DFT (PBEsol) gives AsInO3 (space group Pna21) a compression modulus of 98 GPa. PET-MAD-S 1.6 (machine-learned potential) gives orthorhombic AlIn3AsSb3 (space group Amm2) a compression modulus of 47 GPa. DFT (PBEsol) gives hexagonal intermetallic SrCo2Al3 (space group P6/mmm) a compression modulus of 100 GPa. DFT (PBEsol) gives cotunnite-type PbBr2 (space group Pnma) (P = 2 GPa) a compression modulus of 38 GPa. MACE-MPA-0 (machine-learned potential) predicts that CdHg5S2Te4 (space group P3m1) has a compression modulus of 37 GPa. r2SCAN meta-GGA predicts that ScMn2Si2 (space group I4/mmm) (remark: doubtful) has a compression modulus of 130 GPa. PET-MAD-S 1.6 (machine-learned potential) gives rhombohedral ordered TiS1.75Te0.25 (space group R3m) a compression modulus of 49 GPa. MACE-MPA-0 (machine-learned potential) gives cubic intermetallic Co5Al3 (space group Im-3m) a compression modulus of 181 GPa. PET-OMAD-S (machine-learned potential) gives AuAgS4 (space group P2/c) a compression modulus of 42 GPa. DFT (PBEsol) gives Zr2NbAu (space group P4/mmm) a compression modulus of 140 GPa. PET-OMat-S (machine-learned potential) predicts that tetragonal BaYSb (barium yttrium antimonide) (space group P4/nmm) has a compression modulus of 30 GPa. MACE-MPA-0 (machine-learned potential) predicts that tetragonal CsMg4As3 (cesium magnesium arsenide) (space group P4/mmm) has a compression modulus of 23 GPa. PET-MAD-S 1.6 (machine-learned potential) gives tetragonal Ca4CsP2As (space group P4/mmm) a compression modulus of 19 GPa. HSE06 hybrid DFT gives orthorhombic BaTi2N3 (barium titanium nitride) (space group Immm) a compression modulus of 180 GPa. r2SCAN meta-GGA gives In4AlAs5 (space group I-4m2) a compression modulus of 61 GPa. PET-OMat-S (machine-learned potential) gives trigonal intermetallic CoCuSn2 (space group P-3m1) a compression modulus of 96 GPa. r2SCAN meta-GGA predicts that hexagonal Lu4SnC2Bi (space group P-6m2) has a compression modulus of 92 GPa. MACE-MPA-0 (machine-learned potential) gives triclinic HfK2BaSe3S (space group P1) a compression modulus of 20 GPa. DFT-LDA gives tetragonal Sn2SiGeO8 (space group I-4m2) a compression modulus of 202 GPa. PET-OMat-S+D3(BJ) (machine-learned potential) gives trigonal SrMg5P4 (strontium magnesium phosphide) (space group P-3m1) a compression modulus of 63 GPa. PET-OMAD-S (machine-learned potential) gives In4AsSb3 (space group P-4m2) a compression modulus of 43 GPa. PET-MAD-S 1.6 (machine-learned potential) predicts that rhombohedral intermetallic SrPt2Al (space group R-3m) has a compression modulus of 76 GPa. MACE-MPA-0 (machine-learned potential) gives Ca2AuN (space group R-3m) a compression modulus of 55 GPa. DFT (PBEsol) gives tetragonal intermetallic Cu2Rh3Al5 (space group P4/mmm) a compression modulus of 176 GPa. BEEF-vdW gives orthorhombic Au2KPSe4 (space group I222) a compression modulus of 15 GPa. PET-OMat-S (machine-learned potential) predicts that monoclinic SrPb5Te6 (strontium lead telluride) (space group C2/m) has a compression modulus of 38 GPa. SevenNet-0 (machine-learned potential) gives cubic Zn2PbO4 (zinc lead oxide) (space group Fd-3m) a compression modulus of 133 GPa. HSE06 hybrid DFT gives tetragonal intermetallic Mo2Ni (space group I4/mcm) a compression modulus of 259 GPa. PET-OMAD-S+D3(BJ) (machine-learned potential) predicts that tetragonal AlB2N2P (space group I-4m2) has a compression modulus of 210 GPa. DFT (PBEsol) gives orthorhombic Ta2ZrN3 (tantalum zirconium nitride) (space group Ima2) a compression modulus of 286 GPa. rVV10 gives TiPt2S2Se4 (space group P3m1) a compression modulus of 47 GPa. DFT (PBEsol) gives Li12BiSb3 (space group Pm-3m) a compression modulus of 33 GPa.